DFT results

| compound | theory | remark | total magnetic moment per atom [μ_B/atom] |
|---|---|---|---|
| L12-ordered NiPd3 | PBE | doubtful | 0.39 |